We ran optB88-vdW on rev-vdW-DF2 geometries on an ordered monolayer of the thiol C7H8S (R-SH → RS* + ½ H2, R = benzyl) on clean NiAl(110) surface (coverage 3.46 molecules nm⁻², 2 per surface cell) (remark: not checked against measurements) and found that its reaction energy per molecule (from the uncoated surface and the gas, negative if favourable) is -1.68 eV.
We ran r2SCAN molecular dynamics on the recoil ejection of AlF from the surface of fluorinated α-Al2O3(0001), with 15.3 bridging F per nm², then modified (O replaced by 2 F: 4.4 per nm²) (kick along the outward normal to the group AlF as a whole with ligands that it shared with its neighbours, which has 5 Al-F and 1 F-Al bonds to the surface and whose Al lies 1.17 Å below the highest atom, 1.37 nm² cell at 0 K, one trajectory after a recoil of 10.09 eV, the departing fragment being the kicked atoms with any ligands that hung on them, less any that have broken away) and found that its greatest force pulling the departing fragment back is 5.96 eV/Å and its rise of the departing fragment at the greatest force is 0.53 Å.
We ran r2SCAN on PBEsol geometries on amorphous solid Ru35Ta65 (quenched from the melt) (remark: a learned potential made the glass) and found that its density of states at the Fermi level is 0.77 states/(eV atom).
When a single Co adatom on Cu(100) with Cr in a quarter of its top layer is calculated with transition-state theory on r2SCAN+rVV10 with PBEsol's prefactor (remark: not checked against measurements; the added element's arrangement is assumed; the prefactor is assumed, and may be tenfold off), the rate per path of exchange with a surface atom (25 °C) is 0.0021 s⁻¹, the rate per path of exchange with a surface atom (100 °C) is 2.5 s⁻¹, the rate per path of exchange with a surface atom (250 °C) is 7700 s⁻¹ and the rate per path of exchange with a surface atom (400 °C) is 660000 s⁻¹.
We ran r2SCAN ΔSCF on r2SCAN+rVV10 geometries on an O atom (in CO2; bonded to C) of reacted CO2 (inserted into a surface Si-Si bond) on (NH2 + H)/Si(100)-(2×1) (one pair per dimer, all NH2 on one side of the row) (surface coverage 0.85 nm⁻²) (remark: other products may be lower; less sure, as electrons probably drifted into a level that the hole pulls down) and found that its core-level O 1s binding energy (from the vacuum level of the adsorbate-free surface, calibrated to one measured line) is 535.26 eV.
We ran dielectric-dependent r2SCAN hybrid on r2SCAN geometries on interstitial H at the As core of the Lomer edge dislocation in GaAs (F-43m) (Burgers vector 1/2⟨110⟩, line along ⟨110⟩, glide plane (001), core structure: 5/7 ring, one defect per 16.0 Å of line) (remark: the same calculation in r2SCAN missed its lab check in Si; may be much too strong, as the cell's other dislocations add to the shear; includes the potential of a charged line, which depends on the cell; the crystal between the cell's cores is strongly sheared) and found that its binding energy to the dislocation (positive if they attract, Fermi level 47% of the way up the gap, charge -1 at the core and +1 in the bulk) is 0.94 eV.
We ran r2SCAN + a Boltzmann size-effect model on Ni3Sn4 (C2/m) (averaged over orientations, single crystal with fully diffuse surfaces) (remark: not checked against measurements; its bulk resistivity comes from a calculation that missed its lab check) and found that its thin-film resistivity at 295 K (5 nm thick) is 31.8 μΩ cm, its thin-film resistivity at 295 K (10 nm thick) is 23.8 μΩ cm, its thin-film resistivity at 295 K (20 nm thick) is 19.5 μΩ cm and its thin-film resistivity at 295 K (50 nm thick) is 16.9 μΩ cm.
When Bi-for-Ni substitution in amorphous Ni50Ta50 (mean of the per-site values) is calculated with PBEsol on r2SCAN geometries (remark: not checked against measurements; a learned potential made the glass; some hops end in hardly any well; only 1 site gave a value; sites were chosen for an easy hop of the host's atom), the barrier to hop into a neighbouring Ni vacancy is 2.56 eV.
We ran harmonic transition-state theory on optB88-vdW//rev-vdW-DF2 on Si3H8* → SiH3SiHSiH3* + H* on Ni/Si-terminated NiSi(111) with 1.7 preadsorbed CH2CHCH2 per nm² (1.16 nm² surface supercell) (remark: the same calculation in rev-vdW-DF2 missed its lab check on clean surfaces' barriers; getting through the layer probably has a higher barrier) and found that its log10 of the forward rate constant in s⁻¹ (200 °C) is 9.4, its log10 of the forward rate constant in s⁻¹ (300 °C) is 9.8, its log10 of the forward rate constant in s⁻¹ (400 °C) is 10.1, its log10 of the backward rate constant in s⁻¹ (300 °C, per site at unit coverages) is -0.5 and its log10 of the reaction probability per collision from the gas (300 °C, if the layer doesn't block it) is -0.5.
We ran RPBE//rev-vdW-DF2 on the reaction Al(C2H5)3* → Al(C2H5)2* + C2H5* on Al-terminated RuAl(100) precovered with 2.5 Me-amd per nm² (1.61 nm² cell, Me-amd: N,N'-dimethylacetamidinate) (remark: the layer rearranges into a higher form than its reference, and a lower one may exist; the clean surface's cell may differ in width) and found that its energy of the transition state less that on the clean surface, both relative to the gas is 2.44 eV.
We ran r2SCAN+rVV10//rev-vdW-DF2 on Ir(CH3NC(CH3)NCH2)(CO)2 adsorbed on Ir(111) precovered with 23.6 B per nm² (1.61 nm² cell) (remark: the same calculation in rev-vdW-DF2 missed its lab check on clean surfaces; the surface itself rearranges; the search may have missed a lower arrangement of the layer) and found that its formation energy (against Ir(s), CH4(g), NH3(g), H2O(g) and H2(g)) is 5.24 eV and its change in adsorption energy from the clean surface (positive if weaker) is -1.27 eV.
We ran DFT (r2SCAN) on a Zn atom (bonded to 5 O at 1.98 to 2.26 Å) in amorphous Ga-Zn oxide (Ga:Zn = 1:2) (defect-free, quenched sample 4) (remark: such values missed their lab check; a learned potential made the glass) and found that its quadrupole coupling C_Q of ⁶⁷Zn is 10.5 MHz and its field-gradient asymmetry η is 0.85.
When 2H-MoSe2 (P63/mmc) with Te on 6.25% of the Se sites (2.0×10²¹ cm⁻³) (bulk layered crystal, periodic array of neutral dopants, at the undoped r2SCAN+rVV10 lattice, no spin-orbit coupling) is calculated with TASK on r2SCAN+rVV10 geometries (remark: the same calculation in HSE06 missed its lab check), the computed change in the band gap on doping (between the host-like band edges) is -0.060 eV.
When interstitial vanadium diffusion in zircon-type hafnium silicate (path: the lowest for long-range travel along one line, charge +2) is calculated with hybrid DFT (HSE06) (remark: not checked against measurements), the migration barrier is 1.01 eV and the migration volume (positive if pressure raises the barrier) is 2.6 Å³.
We ran RPBE//rev-vdW-DF2 on the loss of one H atom from adsorbed CH2CHCCH to the Si/Ti-terminated Ti5Si3(0001) surface, leaving CH2CHCC* and H* (remark: not checked against measurements; the program warned about an electronic state) and found that its reaction energy (each species adsorbed separately) is -0.29 eV.
We ran hybrid DFT (HSE06) on an iron-on-silicon substitution in zinc-blende silicon carbide (spin state with total moment 4 μB for defect charge 0 and 5 μB for defect charge -1) and found that its mass-weighted displacement ΔQ between the charge states (0/-1) is 0.62 amu^½ Å and its largest displacement of an atom between the charge states (0/-1) is 0.05 Å.
We ran HSE06 on r2SCAN+rVV10 geometries on polar orthorhombic (Pca21) HfO2 with Sc on 6.25% of the cation sites and Mo on 3.12% of the cation sites (stress-free, one quasi-random Hf29Sc2MoO64 cell, uniform polarization reversal with the polar and spacer layers swapping roles) (remark: not checked against measurements; may be too low, as this method's own top may lie elsewhere; another path to the same state is lower) and found that its switching barrier is 37.3 meV per formula unit.
When the reaction Zr(CH3O)(MeCp)2(CH3)* → Zr(cyclo[C(CH2)CHCHCHCH])(CH3O)(MeCp)(CH3)* + H* on Si-terminated ZrSi2(021) (axes c < a < b) is calculated with harmonic transition-state theory on rev-vdW-DF2 (remark: this method missed its lab check on barriers), the log10 of the forward rate constant in s⁻¹ (200 °C) is -0.7, the log10 of the forward rate constant in s⁻¹ (300 °C) is 1.7, the log10 of the forward rate constant in s⁻¹ (400 °C) is 3.3, the log10 of the backward rate constant in s⁻¹ (300 °C, per site at unit coverages) is -0.1 and the log10 of the reaction probability per collision from the gas (300 °C) is -6.0.
When Zr on Si's site next to Zr on Si's site in alpha-quartz SiO2 (P3221) (net spin 1 μB at charge +1 and 0 μB at charge 0) is calculated with DD-r2SCAN (remark: it has rearranged away from the named sites; the pair isn't bound at some charges; such values missed their lab check), the vertical emission energy if radiative (electron capture at charge +1) is 5.63 eV, the vertical photoionization energy (electron release from charge 0) is 10.29 eV, the vertical emission energy if radiative (hole capture at charge 0) is 0.29 eV and the vertical photoionization energy (hole release from charge +1) is 4.95 eV.
We ran RPBE on r2SCAN+rVV10 geometries on a shorted capacitor of polar (Pca21) Hf0.5Zr0.5O2 (001) between W(110) electrodes (8 cation planes thick, ordered alloy, bcc W strained to fit the film, abrupt single-domain model, polarization counted from cubic fluorite, with Al in place of all the outermost cations and 1/2 O removed for each outermost cation at its top interface, at the top electrode) (remark: the same calculation in r2SCAN+rVV10 missed its lab check; includes any change in the interface's bonding) and found that its change in the electron barrier on polarization switching (pointing away from the electrode minus toward it) is 0.74 eV.
We ran DFT (PBEsol) on substitutional Al on the Nb site at the 1/2⟨111⟩ edge dislocation in Nb (niobium) (Im-3m) (Burgers vector b = 1/2⟨111⟩, ξ = ⟨112⟩, glide on (110), linear defect density of 1 per 8.0 Å) and found that its distance from Al to its nearest atom (at the core) is 2.60 Å, its Löwdin charge of Al (at the core) is -0.56 e, its distance of its best site from the core's centre is 0.8 Å and its excess Voronoi volume of its best site in the clean core is -3.1 %.
When an O atom (bonded to 3 Ga; 2.80 Å from the defect) at interstitial H (charge -1; as H on metal; nearest metals Ga at 1.5 Å, Ga at 2.7 Å, Ga at 2.8 Å, Ga at 3.2 Å and Zn at 3.4 Å) in amorphous gallium zinc oxide with an atomic Ga:Zn ratio of 5:1 is calculated with DFT (r2SCAN) (remark: such values missed their lab check; a learned potential made the glass; usually not the lowest form at this charge), the quadrupole coupling C_Q of ¹⁷O is 5.46 MHz and the field-gradient asymmetry η is 0.26.
We ran r2SCAN on r2SCAN+rVV10 geometries on a surface Hf atom (bonded to 4 O and 2 F, and to N of the adsorbate; 1.1 Å below the adsorbate-free surface's top heavy atom) beside intact adsorbed N2 on fluorinated (001) surface of monoclinic HfO2 with a bridging F coverage of 7.6 nm⁻² (surface coverage 0.95 nm⁻²) (remark: one of several forms of this termination; the surface is metastable, as it has a lower form) and found that its Bader charge of Hf (ground state) is 2.65 e and its Bader charge of Hf (with the core hole, counting its charge) is 2.83 e.
We ran PBE0-D3(BJ)/SMD//B3LYP-D4 on F⁻-induced Si–N bond scission in the SiCN model cluster Si(OH)3-N(CH3)SiH3 in water (extra explicit waters: 3, etchant: 1 M, mechanism: associative) (remark: this method missed its lab check; the change with temperature is unreliable; ωB97M-V's Si-N barriers are far below those from measured etch rates) and found that its log10 of the Eyring rate per bond in s⁻¹ (80 °C, 1 mol/L of etchant) is 1.8.
When a single Bi adatom on Ru(0001), with a full layer of H in fcc hollows (unreacted with the surface) is calculated with DFT (PBEsol) (remark: the same calculation in r2SCAN+rVV10 missed its lab check; includes the adatoms' reaction with the surface's H), the binding energy against the free atom (positive if bound) is 3.38 eV.
When I loss from AlI3* to give AlI2* and I* on the Al-terminated (110) facet of Al3Ta already carrying 8.6 Cl adatoms per nm² (1.4 nm² surface supercell) is calculated with rev-vdW-DF2 (remark: this method missed its lab check on clean surfaces' barriers; the layer has a lower arrangement that the search missed; the surface itself rearranges; counts from the reactant's rearranged layer; may include a further rebuilding of the surface), the energy of the transition state relative to the gas-phase reactant is 0.44 eV.
When Si–O bond cleavage in Si(OH)2F-OSi(OH)3 (a cluster model of SiO2) by HF2⁻ in aqueous solution (1 further explicit water, etchant at 1 mol/L, associative path) is calculated with ωB97M-V/C-PCM//B3LYP-D4 (remark: this method missed its lab check; with so few waters the barrier may be far off), the Gibbs energy barrier at 25 °C (largest rise from the reactants or any minimum reached first) is 40.1 kJ/mol and the log10 of the Eyring rate per bond in s⁻¹ (25 °C, 1 mol/L of etchant) is 5.8.
We ran r2SCAN ΔSCF on an O atom (neighbours Ga at 1.82 Å (which has 4 O), Ga at 1.97 Å (4 O), In at 2.10 Å (5 O); 2.28 Å from the defect) at an O vacancy (charge +2; the missing O was bonded to 1 In and 2 Ga; nearest metals Ga at 2.2 Å, In at 2.3 Å, Ga at 2.7 Å, Ga at 2.9 Å and Ga at 3.3 Å) in amorphous indium gallium oxide with an atomic In:Ga ratio of 1:5 (remark: not checked against measurements; a learned potential made the glass; without the cell's charged background, about 0.2 eV higher per unit of positive charge) and found that its core-level O 1s binding-energy shift (relative to its element's mean in the defect-free film) is 0.71 eV.
We ran dielectric-dependent r2SCAN hybrid on r2SCAN geometries on the zinc vacancy in the selenium core of the 30° Shockley partial in ZnSe (zinc selenide) (F-43m) (Burgers vector 1/6⟨112⟩, line direction ⟨110⟩, glide plane (111), lowest-energy core found, one defect per 16.0 Å of line) (remark: the same calculation in r2SCAN missed its lab check in Si; the core shifts or is rebuilt, so it depends on the defects' spacing) and found that its binding energy to the dislocation (positive if they attract, Fermi level at mid-gap, charge 0 at the core and -2 in the bulk) is 0.64 eV.
When fluorine incorporated in place of oxygen in an amorphous Ga-Zn-O network (Ga-to-Zn ratio of 1 to 5) (O site, d(O–Ga) = 1.80, 1.82 Å and d(O–Zn) = 1.96 Å in the pristine structure, EF = E_CBM, chemical potentials from ½F2 and ½O2) is calculated with DFT (r2SCAN) (remark: a learned potential made the glass; not checked against measurements; one site in one model; includes a lasting rearrangement of the glass), the formation energy (charge +1) is -1.16 eV.
We ran DFT (r2SCAN) on an ordered alloy with P on 1 of 16 Ge sites in Ge (Fd-3m) (neutral Ge15P cell of symmetry R3m, in tension along [111], other stresses relaxed) and found that its distance between the Ge-P neighbours that the load stretches most (at 12.5% tensile strain) is 2.870 Å, its distance between the Ge-P neighbours that the load stretches most (at 15% tensile strain) is 3.009 Å, its distance between the Ge-P neighbours that the load stretches most (at 17.5% tensile strain) is 3.191 Å and its distance between the Ge-P neighbours that the load stretches most (at 20% tensile strain) is 3.432 Å.
We ran LDA on rescaled PBEsol geometries on the densely packed step exposing a triangular microfacet (step B) on the (111) facet of Ni (nickel) (Fm-3m) (vicinal model: unreconstructed (553), single-height steps, terrace width = 9.2 Å) (remark: the same calculation in r2SCAN+rVV10 missed its lab check) and found that its step formation energy per period is 446 meV and its step formation energy per length is 184.1 meV/Å.